Computed values

CH3/hydroxylated m-HfO2(-111), OH density 2.3 nm⁻² terminal and 2.3 nm⁻² bridging, molecular adsorbate, areal density 0.76 nm⁻²; r2SCAN+rVV10; shortest C(adsorbate)-Hf(surface) bond length: 2.78 Å; largest C-H bond length change upon adsorption: 0.008 Å
CHNH on the Hf/N-terminated (100) surface of HfN; rev-vdW-DF2 (remark: the program warned about an electronic state); shortest adsorbate-to-substrate C–Hf bond distance: 2.33 Å; shortest adsorbate-to-substrate N–Hf bond distance: 2.27 Å; internal C-H bond length of the adsorbate: 1.11 Å; internal C-N bond length of the adsorbate: 1.33 Å; internal N-H bond length of the adsorbate: 1.03 Å